First-principles data

PET-OMat-S (machine-learned potential) run on Co2GaAl in #123, uniaxial [110] strain of +3%, laterally clamped finished: lowest optical phonon at the zone centre (negative if imaginary) = 161.7 cm⁻¹
GGA-PBEsol run on RuAl2 in #139, at 5 GPa finished: lowest optical phonon at the zone centre (negative if imaginary) = 267.9 cm⁻¹